Relaxed structures from a DFT study of AlH(iPr-amd) adsorbed on Al/Cu-terminated η2-CuAl(001) (axes b < c < a)

They can include metastable forms and reference structures, such as a clean host or a free molecule. Learned potentials proposed many of the starting structures, and made any amorphous part.

A slab (Al73C8Cu66H18N2), relaxed in rev-vdW-DF2 with the first 96 atoms held:
167
Lattice="12.7364 0 0 -3.9308 11.6078 0 0 0 30" pbc="T T F"
Al 2.988 1.012 6
Al 9.356 1.012 6
Cu 0.957 2.48 6.026
Cu 7.325 2.48 6.026
Al 1.677 4.881 6
Al 8.045 4.881 6
Cu -0.354 6.35 6.026
Cu 6.015 6.35 6.026
Al 0.367 8.75 6
Al 6.735 8.75 6
Cu -1.664 10.219 6.026
Cu 4.704 10.219 6.026
Al 0.236 0.08 6.053
Al 6.604 0.08 6.053
Al -1.074 3.949 6.053
Al 5.294 3.949 6.053
Al -2.385 7.819 6.053
Al 3.984 7.819 6.053
Cu 3.058 3.192 7.314
Cu 9.426 3.192 7.314
Cu 1.748 7.061 7.314
Cu 8.116 7.061 7.314
Cu 0.438 10.931 7.314
Cu 6.806 10.931 7.314
Cu 5.284 1.789 7.399
Cu 11.652 1.789 7.399
Cu 3.973 5.659 7.399
Cu 10.341 5.659 7.399
Cu 2.663 9.528 7.399
Cu 9.031 9.528 7.399
Al 0.909 2.464 8.638
Al 7.277 2.464 8.638
Al -0.401 6.334 8.638
Al 5.967 6.334 8.638
Al -1.711 10.203 8.638
Al 4.657 10.203 8.638
Al 3.487 1.181 8.86
Al 9.855 1.181 8.86
Al 2.177 5.05 8.86
Al 8.545 5.05 8.86
Al 0.866 8.919 8.86
Al 7.235 8.919 8.86
Al 4.754 3.767 9.083
Al 11.123 3.767 9.083
Al 3.444 7.636 9.083
Al 9.812 7.636 9.083
Al 2.134 11.505 9.083
Al 8.502 11.505 9.083
Cu 1.69 0.572 10.321
Cu 8.059 0.572 10.321
Cu 0.38 4.442 10.321
Cu 6.748 4.442 10.321
Cu -0.93 8.311 10.321
Cu 5.438 8.311 10.321
Cu 2.605 3.039 10.406
Cu 8.974 3.039 10.406
Cu 1.295 6.908 10.406
Cu 7.663 6.908 10.406
Cu -0.015 10.777 10.406
Cu 6.353 10.777 10.406
Al 3.986 1.35 11.72
Al 10.354 1.35 11.72
Al 0.37 2.282 11.668
Al 6.738 2.282 11.668
Cu 4.707 3.75 11.694
Cu 11.075 3.75 11.694
Al 2.676 5.219 11.72
Al 9.044 5.219 11.72
Al -0.941 6.151 11.668
Al 5.427 6.151 11.668
Cu 3.397 7.62 11.694
Cu 9.765 7.62 11.694
Al 1.366 9.088 11.72
Al 7.734 9.088 11.72
Al -2.251 10.02 11.668
Al 4.117 10.02 11.668
Cu 2.086 11.489 11.694
Cu 8.455 11.489 11.694
Cu 1.75 0.593 12.982
Cu 8.119 0.593 12.982
Cu 0.44 4.462 12.982
Cu 6.808 4.462 12.982
Cu -0.87 8.331 12.982
Cu 5.498 8.331 12.982
Cu 2.666 3.059 13.067
Cu 9.034 3.059 13.067
Cu 1.355 6.928 13.067
Cu 7.723 6.928 13.067
Cu 0.045 10.798 13.067
Cu 6.413 10.798 13.067
Al 4.659 3.734 14.305
Al 11.028 3.734 14.305
Al 3.349 7.604 14.305
Al 9.717 7.604 14.305
Al 2.039 11.473 14.305
Al 8.407 11.473 14.305
Al 0.843 2.429 14.529
Al 7.214 2.438 14.536
Al 5.912 6.315 14.543
Al -0.399 6.356 14.642
Al -1.737 10.188 14.597
Al 4.599 10.184 14.558
Al 2.152 4.986 14.749
Al 0.812 8.919 14.75
Al 3.421 1.187 14.764
Al 9.785 1.165 14.779
Al 8.49 5.026 14.755
Al 7.181 8.898 14.772
Cu 10.483 5.725 16.047
Cu 5.436 1.837 16.064
Cu 11.802 1.846 16.076
Cu -0.072 4.268 16.115
Cu 4.138 5.704 16.069
Cu 2.802 9.578 16.082
Cu 9.194 9.552 16.105
Cu 1.223 0.394 16.167
Cu 7.573 0.407 16.189
Cu 6.29 4.285 16.155
Cu 4.949 8.139 16.179
Cu -1.418 8.175 16.173
Al 2.59 7.338 17.082
Al 1.304 11.226 17.136
Al 7.687 11.226 17.058
Al 4.019 3.506 17.165
Al 10.386 3.532 17.174
Cu 3.326 1.137 17.28
Cu 9.686 1.137 17.297
Al 1.34 2.605 17.287
Al 7.703 2.616 17.308
Cu 2.043 4.965 17.263
Cu 8.4 4.994 17.263
Al 6.442 6.485 17.293
Cu 0.647 8.863 17.253
Cu 7.067 8.851 17.274
Al 5.059 10.333 17.335
Al 9.142 7.383 17.411
Al -0.033 6.272 17.556
Al -1.407 10.403 17.57
H 9.918 7.478 19
Al -1.146 8.013 19.005
H 8.861 9.737 19.247
H 0.663 0.618 19.388
N -1.844 9.905 19.535
H 2.554 8.944 19.638
C -3.235 10.144 20.051
C 0.317 0.007 20.235
H 11.957 0.097 20.293
H 1.537 6.717 20.442
H 3.501 0.468 20.535
N -0.089 8.899 20.464
C -0.803 9.995 20.467
H 2.192 10.454 20.495
C 2.347 9.373 20.63
H 0.73 0.44 21.158
H 9.454 8.264 21.165
C -0.522 11.236 21.247
C 1.13 8.69 21.26
H 3.231 9.226 21.268
C 9.222 9.329 21.313
C 1.358 7.189 21.422
H 8.154 9.406 21.567
H 0.398 11.159 21.837
H 0.487 6.701 21.882
H -1.355 11.477 21.922
H 2.236 7.008 22.057
H -2.939 9.697 22.177
H 0.954 9.127 22.261

A slab (Al73C8Cu66H18N2), relaxed in rev-vdW-DF2 with the first 96 atoms held:
167
Lattice="12.7364 0 0 -3.9308 11.6078 0 0 0 30" pbc="T T F"
Al 2.988 1.012 6
Al 9.356 1.012 6
Cu 0.957 2.48 6.026
Cu 7.325 2.48 6.026
Al 1.677 4.881 6
Al 8.045 4.881 6
Cu -0.354 6.35 6.026
Cu 6.015 6.35 6.026
Al 0.367 8.75 6
Al 6.735 8.75 6
Cu -1.664 10.219 6.026
Cu 4.704 10.219 6.026
Al 0.236 0.08 6.053
Al 6.604 0.08 6.053
Al -1.074 3.949 6.053
Al 5.294 3.949 6.053
Al -2.385 7.819 6.053
Al 3.984 7.819 6.053
Cu 3.058 3.192 7.314
Cu 9.426 3.192 7.314
Cu 1.748 7.061 7.314
Cu 8.116 7.061 7.314
Cu 0.438 10.931 7.314
Cu 6.806 10.931 7.314
Cu 5.284 1.789 7.399
Cu 11.652 1.789 7.399
Cu 3.973 5.659 7.399
Cu 10.341 5.659 7.399
Cu 2.663 9.528 7.399
Cu 9.031 9.528 7.399
Al 0.909 2.464 8.638
Al 7.277 2.464 8.638
Al -0.401 6.334 8.638
Al 5.967 6.334 8.638
Al -1.711 10.203 8.638
Al 4.657 10.203 8.638
Al 3.487 1.181 8.86
Al 9.855 1.181 8.86
Al 2.177 5.05 8.86
Al 8.545 5.05 8.86
Al 0.866 8.919 8.86
Al 7.235 8.919 8.86
Al 4.754 3.767 9.083
Al 11.123 3.767 9.083
Al 3.444 7.636 9.083
Al 9.812 7.636 9.083
Al 2.134 11.505 9.083
Al 8.502 11.505 9.083
Cu 1.69 0.572 10.321
Cu 8.059 0.572 10.321
Cu 0.38 4.442 10.321
Cu 6.748 4.442 10.321
Cu -0.93 8.311 10.321
Cu 5.438 8.311 10.321
Cu 2.605 3.039 10.406
Cu 8.974 3.039 10.406
Cu 1.295 6.908 10.406
Cu 7.663 6.908 10.406
Cu -0.015 10.777 10.406
Cu 6.353 10.777 10.406
Al 3.986 1.35 11.72
Al 10.354 1.35 11.72
Al 0.37 2.282 11.668
Al 6.738 2.282 11.668
Cu 4.707 3.75 11.694
Cu 11.075 3.75 11.694
Al 2.676 5.219 11.72
Al 9.044 5.219 11.72
Al -0.941 6.151 11.668
Al 5.427 6.151 11.668
Cu 3.397 7.62 11.694
Cu 9.765 7.62 11.694
Al 1.366 9.088 11.72
Al 7.734 9.088 11.72
Al -2.251 10.02 11.668
Al 4.117 10.02 11.668
Cu 2.086 11.489 11.694
Cu 8.455 11.489 11.694
Cu 1.75 0.593 12.982
Cu 8.119 0.593 12.982
Cu 0.44 4.462 12.982
Cu 6.808 4.462 12.982
Cu -0.87 8.331 12.982
Cu 5.498 8.331 12.982
Cu 2.666 3.059 13.067
Cu 9.034 3.059 13.067
Cu 1.355 6.928 13.067
Cu 7.723 6.928 13.067
Cu 0.045 10.798 13.067
Cu 6.413 10.798 13.067
Al 4.659 3.734 14.305
Al 11.028 3.734 14.305
Al 3.349 7.604 14.305
Al 9.717 7.604 14.305
Al 2.039 11.473 14.305
Al 8.407 11.473 14.305
Al 0.824 2.436 14.523
Al 7.219 2.418 14.531
Al 5.896 6.332 14.534
Al -1.796 10.173 14.521
Al -0.4 6.335 14.6
Al 4.61 10.186 14.557
Al 8.493 5.033 14.713
Al 3.43 1.161 14.776
Al 9.805 1.17 14.784
Al 2.151 5.002 14.754
Al 0.817 8.942 14.757
Al 7.188 8.896 14.784
Cu 10.474 5.705 15.966
Cu 5.45 1.842 16.089
Cu 11.801 1.908 16.121
Cu -0.074 4.32 16.108
Cu 6.285 4.286 16.093
Cu 4.133 5.729 16.09
Cu -1.361 8.133 16.109
Cu 9.223 9.523 16.119
Cu 2.836 9.571 16.086
Cu 1.227 0.414 16.159
Cu 7.618 0.426 16.204
Cu 4.998 8.155 16.2
Al 7.774 11.257 17.124
Al 1.357 2.638 17.242
Al 3.993 3.529 17.15
Cu 8.391 5.001 17.172
Al 2.635 7.361 17.173
Al -1.249 10.335 17.243
Al 1.386 11.227 17.158
Cu 3.34 1.131 17.29
Cu 9.754 1.204 17.311
Al 7.806 2.665 17.271
Cu 1.98 5.029 17.264
Al 6.506 6.495 17.27
Cu 0.701 8.815 17.27
Cu 7.168 8.839 17.309
Al 5.152 10.368 17.31
Al 10.585 3.713 17.551
Al -0.247 6.385 17.59
Al 9.352 7.354 17.551
C -1.364 6.009 19.328
N 10.843 4.532 19.372
N 10.055 6.86 19.372
H -0.118 2.249 19.513
Al 8.998 5.205 19.457
H -2.651 9.751 19.516
H 10.203 1.862 19.857
H 7.927 8.597 19.852
H 0.7 3.753 20.012
H -1.092 9.05 20.023
C -0.067 3.023 20.301
C -2.146 9.166 20.306
H 0.47 5.7 20.43
H -0.088 7.365 20.425
C 11.287 3.647 20.505
C -0.432 6.324 20.494
C 9.868 7.832 20.505
C 10.272 2.525 20.738
C 8.38 8.11 20.734
H 8.203 4.937 20.818
H 9.267 2.91 20.962
H 7.812 7.194 20.953
H 0.265 2.523 21.224
H -2.189 9.764 21.23
H -1.427 4.259 21.421
H -2.483 7.357 21.423
H -0.866 6.181 21.498
H 10.595 1.909 21.591
H 8.261 8.793 21.588

A slab (Al73C8Cu66H18N2), relaxed in rev-vdW-DF2 with the first 96 atoms held:
167
Lattice="12.7364 0 0 -3.9308 11.6078 0 0 0 30" pbc="T T F"
Al 2.988 1.012 6
Al 9.356 1.012 6
Cu 0.957 2.48 6.026
Cu 7.325 2.48 6.026
Al 1.677 4.881 6
Al 8.045 4.881 6
Cu -0.354 6.35 6.026
Cu 6.015 6.35 6.026
Al 0.367 8.75 6
Al 6.735 8.75 6
Cu -1.664 10.219 6.026
Cu 4.704 10.219 6.026
Al 0.236 0.08 6.053
Al 6.604 0.08 6.053
Al -1.074 3.949 6.053
Al 5.294 3.949 6.053
Al -2.385 7.819 6.053
Al 3.984 7.819 6.053
Cu 3.058 3.192 7.314
Cu 9.426 3.192 7.314
Cu 1.748 7.061 7.314
Cu 8.116 7.061 7.314
Cu 0.438 10.931 7.314
Cu 6.806 10.931 7.314
Cu 5.284 1.789 7.399
Cu 11.652 1.789 7.399
Cu 3.973 5.659 7.399
Cu 10.341 5.659 7.399
Cu 2.663 9.528 7.399
Cu 9.031 9.528 7.399
Al 0.909 2.464 8.638
Al 7.277 2.464 8.638
Al -0.401 6.334 8.638
Al 5.967 6.334 8.638
Al -1.711 10.203 8.638
Al 4.657 10.203 8.638
Al 3.487 1.181 8.86
Al 9.855 1.181 8.86
Al 2.177 5.05 8.86
Al 8.545 5.05 8.86
Al 0.866 8.919 8.86
Al 7.235 8.919 8.86
Al 4.754 3.767 9.083
Al 11.123 3.767 9.083
Al 3.444 7.636 9.083
Al 9.812 7.636 9.083
Al 2.134 11.505 9.083
Al 8.502 11.505 9.083
Cu 1.69 0.572 10.321
Cu 8.059 0.572 10.321
Cu 0.38 4.442 10.321
Cu 6.748 4.442 10.321
Cu -0.93 8.311 10.321
Cu 5.438 8.311 10.321
Cu 2.605 3.039 10.406
Cu 8.974 3.039 10.406
Cu 1.295 6.908 10.406
Cu 7.663 6.908 10.406
Cu -0.015 10.777 10.406
Cu 6.353 10.777 10.406
Al 3.986 1.35 11.72
Al 10.354 1.35 11.72
Al 0.37 2.282 11.668
Al 6.738 2.282 11.668
Cu 4.707 3.75 11.694
Cu 11.075 3.75 11.694
Al 2.676 5.219 11.72
Al 9.044 5.219 11.72
Al -0.941 6.151 11.668
Al 5.427 6.151 11.668
Cu 3.397 7.62 11.694
Cu 9.765 7.62 11.694
Al 1.366 9.088 11.72
Al 7.734 9.088 11.72
Al -2.251 10.02 11.668
Al 4.117 10.02 11.668
Cu 2.086 11.489 11.694
Cu 8.455 11.489 11.694
Cu 1.75 0.593 12.982
Cu 8.119 0.593 12.982
Cu 0.44 4.462 12.982
Cu 6.808 4.462 12.982
Cu -0.87 8.331 12.982
Cu 5.498 8.331 12.982
Cu 2.666 3.059 13.067
Cu 9.034 3.059 13.067
Cu 1.355 6.928 13.067
Cu 7.723 6.928 13.067
Cu 0.045 10.798 13.067
Cu 6.413 10.798 13.067
Al 4.659 3.734 14.305
Al 11.028 3.734 14.305
Al 3.349 7.604 14.305
Al 9.717 7.604 14.305
Al 2.039 11.473 14.305
Al 8.407 11.473 14.305
Al 7.227 2.44 14.538
Al -0.448 6.326 14.542
Al 5.91 6.32 14.541
Al -1.795 10.171 14.518
Al 4.594 10.181 14.527
Al 0.913 2.449 14.647
Al 2.126 5.072 14.747
Al 7.185 8.908 14.749
Al 3.471 1.117 14.752
Al 9.816 1.161 14.764
Al 8.483 5.033 14.753
Al 0.803 8.912 14.782
Cu 10.494 5.719 16.038
Cu 1.246 0.416 16.139
Cu 5.462 1.841 16.075
Cu 11.821 1.81 16.145
Cu -0.059 4.278 16.095
Cu 6.275 4.277 16.144
Cu 4.131 5.706 16.066
Cu 4.969 8.156 16.146
Cu 2.829 9.583 16.074
Cu 9.169 9.614 16.086
Cu 7.633 0.42 16.167
Cu -1.393 8.151 16.166
Al 2.689 7.369 17.145
Al 9.042 7.375 17.103
Al 3.987 3.501 17.159
Cu 7.076 8.835 17.246
Al -1.22 10.371 17.215
Al 1.425 11.255 17.18
Cu 3.368 1.126 17.26
Cu 9.772 1.129 17.29
Al 7.76 2.625 17.282
Al 10.347 3.631 17.267
Cu 2.022 4.992 17.253
Cu 8.343 5.03 17.26
Al 0.011 6.449 17.319
Al 6.35 6.468 17.321
Cu 0.726 8.853 17.3
Al 5.176 10.37 17.257
Al 1.363 2.583 17.586
Al 7.906 11.173 17.597
Al 11.905 2.154 18.777
H 11.074 3.667 18.875
H -2.773 10.027 18.957
N 8.373 11.162 19.552
C -3.254 10.247 19.933
H 8.187 8.487 19.971
H 8.407 0.515 20.153
N 10.996 1.293 20.222
H 9.547 2.73 20.196
H 2.07 0.268 20.274
H 9.91 8.161 20.278
C 11.512 0.097 20.503
C 9.087 8.867 20.477
C -2.195 10.956 20.778
C 9.856 1.945 20.909
H -1.321 10.299 20.907
C 8.626 1.051 21.089
H 7.756 1.684 21.323
H 8.91 8.86 21.562
H 6.717 10.08 21.605
C 7.298 10.994 21.799
H -2.565 11.224 21.779
H 8.727 0.317 21.899
H 11.136 3.344 21.975
C 10.287 2.676 22.184
H 8.232 10.692 22.286
H 10.678 0.019 22.496
H 9.453 3.29 22.557
H 10.585 1.989 22.989

A slab (Al73C8Cu66H18N2), relaxed in rev-vdW-DF2 with the first 96 atoms held:
167
Lattice="12.7364 0 0 -3.9308 11.6078 0 0 0 30" pbc="T T F"
Al 2.988 1.012 6
Al 9.356 1.012 6
Cu 0.957 2.48 6.026
Cu 7.325 2.48 6.026
Al 1.677 4.881 6
Al 8.045 4.881 6
Cu -0.354 6.35 6.026
Cu 6.015 6.35 6.026
Al 0.367 8.75 6
Al 6.735 8.75 6
Cu -1.664 10.219 6.026
Cu 4.704 10.219 6.026
Al 0.236 0.08 6.053
Al 6.604 0.08 6.053
Al -1.074 3.949 6.053
Al 5.294 3.949 6.053
Al -2.385 7.819 6.053
Al 3.984 7.819 6.053
Cu 3.058 3.192 7.314
Cu 9.426 3.192 7.314
Cu 1.748 7.061 7.314
Cu 8.116 7.061 7.314
Cu 0.438 10.931 7.314
Cu 6.806 10.931 7.314
Cu 5.284 1.789 7.399
Cu 11.652 1.789 7.399
Cu 3.973 5.659 7.399
Cu 10.341 5.659 7.399
Cu 2.663 9.528 7.399
Cu 9.031 9.528 7.399
Al 0.909 2.464 8.638
Al 7.277 2.464 8.638
Al -0.401 6.334 8.638
Al 5.967 6.334 8.638
Al -1.711 10.203 8.638
Al 4.657 10.203 8.638
Al 3.487 1.181 8.86
Al 9.855 1.181 8.86
Al 2.177 5.05 8.86
Al 8.545 5.05 8.86
Al 0.866 8.919 8.86
Al 7.235 8.919 8.86
Al 4.754 3.767 9.083
Al 11.123 3.767 9.083
Al 3.444 7.636 9.083
Al 9.812 7.636 9.083
Al 2.134 11.505 9.083
Al 8.502 11.505 9.083
Cu 1.69 0.572 10.321
Cu 8.059 0.572 10.321
Cu 0.38 4.442 10.321
Cu 6.748 4.442 10.321
Cu -0.93 8.311 10.321
Cu 5.438 8.311 10.321
Cu 2.605 3.039 10.406
Cu 8.974 3.039 10.406
Cu 1.295 6.908 10.406
Cu 7.663 6.908 10.406
Cu -0.015 10.777 10.406
Cu 6.353 10.777 10.406
Al 3.986 1.35 11.72
Al 10.354 1.35 11.72
Al 0.37 2.282 11.668
Al 6.738 2.282 11.668
Cu 4.707 3.75 11.694
Cu 11.075 3.75 11.694
Al 2.676 5.219 11.72
Al 9.044 5.219 11.72
Al -0.941 6.151 11.668
Al 5.427 6.151 11.668
Cu 3.397 7.62 11.694
Cu 9.765 7.62 11.694
Al 1.366 9.088 11.72
Al 7.734 9.088 11.72
Al -2.251 10.02 11.668
Al 4.117 10.02 11.668
Cu 2.086 11.489 11.694
Cu 8.455 11.489 11.694
Cu 1.75 0.593 12.982
Cu 8.119 0.593 12.982
Cu 0.44 4.462 12.982
Cu 6.808 4.462 12.982
Cu -0.87 8.331 12.982
Cu 5.498 8.331 12.982
Cu 2.666 3.059 13.067
Cu 9.034 3.059 13.067
Cu 1.355 6.928 13.067
Cu 7.723 6.928 13.067
Cu 0.045 10.798 13.067
Cu 6.413 10.798 13.067
Al 4.659 3.734 14.305
Al 11.028 3.734 14.305
Al 3.349 7.604 14.305
Al 9.717 7.604 14.305
Al 2.039 11.473 14.305
Al 8.407 11.473 14.305
Al 0.856 2.446 14.548
Al 7.205 2.447 14.529
Al -0.458 6.316 14.545
Al -1.778 10.175 14.547
Al 5.936 6.327 14.593
Al 4.669 10.19 14.639
Al 9.794 1.216 14.747
Al 3.423 1.147 14.779
Al 2.124 5.038 14.766
Al 8.498 5.008 14.762
Al 0.807 8.904 14.759
Al 7.191 8.886 14.752
Cu 7.592 0.43 16.123
Cu 5.437 1.831 16.075
Cu 11.809 1.849 16.066
Cu 4.119 5.735 16.098
Cu 10.492 5.715 16.069
Cu 2.818 9.561 16.053
Cu 9.175 9.566 16.089
Cu 1.204 0.401 16.183
Cu -0.088 4.293 16.157
Cu 6.273 4.293 16.161
Cu -1.409 8.143 16.181
Cu 4.97 8.125 16.161
Al 3.943 3.489 17.058
Al 7.628 11.209 17.055
Al 10.378 3.522 17.162
Al 8.998 7.353 17.163
Al 1.401 11.239 17.172
Cu 3.322 1.109 17.296
Cu 9.695 1.16 17.259
Al 1.311 2.606 17.328
Al 7.706 2.612 17.288
Cu 2.014 5.005 17.273
Cu 8.392 4.986 17.275
Al 0.078 6.499 17.295
Cu 7.028 8.815 17.258
Cu 0.712 8.873 17.263
Al -1.29 10.335 17.316
Al 2.767 7.431 17.412
Al 6.326 6.355 17.553
Al 4.915 10.465 17.565
H 3.448 7.823 18.995
Al 5.108 8.414 19.034
H 3.946 5.399 19.251
H 5.91 3.758 19.384
N 5.682 6.478 19.51
H 8.03 10.473 19.756
C 4.712 5.463 20.046
C 5.29 4.061 20.242
H 4.466 3.336 20.338
C 6.604 6.995 20.432
H 7.948 5.348 20.465
N 6.514 8.298 20.487
H 6.527 11.006 20.551
C 7.507 10.535 20.723
C 7.595 6.136 21.147
H 5.905 3.983 21.151
H 3.574 6.957 21.167
C 4.021 5.962 21.314
C 7.351 9.15 21.337
H 8.354 8.695 21.425
H 8.095 11.18 21.392
H 8.454 6.719 21.503
H 3.21 5.269 21.584
H 7.134 5.647 22.02
H 4.716 6.011 22.168
C 6.716 9.221 22.73
H 5.71 9.662 22.663
H 6.624 8.222 23.181
H 7.327 9.848 23.395
